DFT results

Formula, Symmetry, System, Method, Remark, Result, lab value
Mg3CdZn2O6, P3m1, "N substituting for O (next to 3 Cd and 1 Mg), 4.17% N", LDA, -, calculated largest spacing between adjacent energy levels near the Fermi level 0.445 eV; calculated energy of the lowest unoccupied state relative to the highest occupied state 0.000 eV, -
2H-MoS2, P63/mmc, "Sc substituting for Mo, 1 in 8", LDA, -, calculated largest spacing between adjacent energy levels near the Fermi level 0.241 eV; calculated energy of the lowest unoccupied state relative to the highest occupied state 0.000 eV, -
monoclinic InSc₅N₆, P2/m, -, PBEsol0, -, calculated largest spacing between adjacent energy levels near the Fermi level 2.199 eV; calculated energy of the lowest unoccupied state relative to the highest occupied state 2.199 eV, -
trigonal Zn₂SSe, P3m1, "neutral point defect V_S (site 1 of 3), 48-atom cell", HSE06@PBE, -, calculated largest spacing between adjacent energy levels near the Fermi level 1.828 eV; calculated energy of the lowest unoccupied state relative to the highest occupied state 1.828 eV, -
monoclinic GeSi₂N₄, Pm, "point defect S_N (site 6 of 8), 1 in 16", HSE, -, calculated largest spacing between adjacent energy levels near the Fermi level 1.653 eV; calculated energy of the lowest unoccupied state relative to the highest occupied state 1.114 eV; net spin magnetisation per cell 0.998 Bohr magnetons; maximum local spin moment 0.235 Bohr magnetons, -
triclinic AlScYN₃, P1, "point defect Ti_Sc (site 2 of 2), 1 in 4", LAK, -, calculated largest spacing between adjacent energy levels near the Fermi level 0.871 eV; calculated energy of the lowest unoccupied state relative to the highest occupied state 0.000 eV, -
rhombohedral Sr₃As₂O₈, R3̄m, "point defect Sn_As, 1 in 4", GGA-PBE, -, calculated largest spacing between adjacent energy levels near the Fermi level 3.112 eV; calculated energy of the lowest unoccupied state relative to the highest occupied state 0.000 eV, -
RbTlO, P4/nmm, -, PBE0@PBE, -, calculated largest spacing between adjacent energy levels near the Fermi level 1.791 eV; calculated energy of the lowest unoccupied state relative to the highest occupied state 1.791 eV, -
rhombohedral Tl₃AsS₃, R3m, "point defect Se_As, 1 in 4", revPBE, -, calculated largest spacing between adjacent energy levels near the Fermi level 0.456 eV; calculated energy of the lowest unoccupied state relative to the highest occupied state 0.000 eV, -
tetragonal AlBAs₂, P4̄m2, -, rev-vdW-DF2, -, calculated largest spacing between adjacent energy levels near the Fermi level 0.609 eV; calculated energy of the lowest unoccupied state relative to the highest occupied state 0.609 eV, -
rhombohedral Al₂PAs, R3m, "point defect Ge_P, under +1.2% of biaxial strain in the (0001) plane ({111} on the underlying cubic axes), 1 in 7", GGA-PBEsol, "doubtful: the moment doesn't fit the electron count, so bands are partly filled on this k-mesh", calculated largest spacing between adjacent energy levels near the Fermi level 0.980 eV; calculated energy of the lowest unoccupied state relative to the highest occupied state 0.000 eV, -
orthorhombic silicon(IV) oxide, Ima2, "neutral point defect V_O (site 3 of 3), 36-atom cell", HSE06@PBE, -, calculated largest spacing between adjacent energy levels near the Fermi level 6.618 eV; calculated energy of the lowest unoccupied state relative to the highest occupied state 6.618 eV, undoped SiO2 (phase not stated): band gap 9.0 eV (300 K)
monoclinic In₂SeS, Cm, -, HSE06@PBE, -, calculated largest spacing between adjacent energy levels near the Fermi level 1.079 eV; calculated energy of the lowest unoccupied state relative to the highest occupied state 1.079 eV, -
orthorhombic MoWSe₃Te, Imm2, -, PBE+D3(BJ), -, calculated largest spacing between adjacent energy levels near the Fermi level 0.761 eV; calculated energy of the lowest unoccupied state relative to the highest occupied state 0.761 eV, -
orthorhombic PbSi₂C₃, Imm2, -, PBE0@PBE, -, calculated largest spacing between adjacent energy levels near the Fermi level 2.123 eV; calculated energy of the lowest unoccupied state relative to the highest occupied state 2.123 eV, -
cubic Rb₃CsH₄, Pm3̄m, -, PBE0@PBE, -, calculated largest spacing between adjacent energy levels near the Fermi level 4.099 eV; calculated energy of the lowest unoccupied state relative to the highest occupied state 4.099 eV, -
cubic rubidium auride, Pm3̄m, -, RPBE, -, calculated largest spacing between adjacent energy levels near the Fermi level 0.225 eV; calculated energy of the lowest unoccupied state relative to the highest occupied state 0.225 eV, -
trigonal AlGa₄InN₆, P3m1, -, HSE06@PBE, -, calculated largest spacing between adjacent energy levels near the Fermi level 2.026 eV; calculated energy of the lowest unoccupied state relative to the highest occupied state 2.026 eV, -
monoclinic InScSi₂O₇, C2, "neutral point defect Siᵢ, 33-atom cell", HSE06+D3(BJ), -, calculated largest spacing between adjacent energy levels near the Fermi level 3.088 eV; calculated energy of the lowest unoccupied state relative to the highest occupied state 3.088 eV, -
Cd2SeS, P-4m2, "neutral Se vacancy, 32-atom cell", GGA-PBEsol, -, calculated largest spacing between adjacent energy levels near the Fermi level 1.436 eV; calculated energy of the lowest unoccupied state relative to the highest occupied state 1.436 eV, -
orthorhombic Hf₃N₂O₃, Cmcm, "point defect C_N, 12.5% C", PBE0+D3(BJ), -, calculated largest spacing between adjacent energy levels near the Fermi level 2.538 eV; calculated energy of the lowest unoccupied state relative to the highest occupied state 1.844 eV, -
rhombohedral SrBaF₄, R3̄m, "point defect K_Ba, 1 in 4", optB88-vdW, -, calculated largest spacing between adjacent energy levels near the Fermi level 6.781 eV; calculated energy of the lowest unoccupied state relative to the highest occupied state 0.000 eV, -
Sc₂Se₂Te, -, "neutral point defect V_Se (6-fold site) in a sheet, 35-atom cell", GGA-PBEsol, -, calculated largest spacing between adjacent energy levels near the Fermi level 0.387 eV; calculated energy of the lowest unoccupied state relative to the highest occupied state 0.387 eV, -
orthorhombic Ti₃ZrO₈, C222, "neutral point defect V_Ti (site 2 of 2), 36-atom cell", HSE, -, calculated largest spacing between adjacent energy levels near the Fermi level 2.212 eV; calculated energy of the lowest unoccupied state relative to the highest occupied state 0.343 eV; maximum local spin moment 1.122 Bohr magnetons, -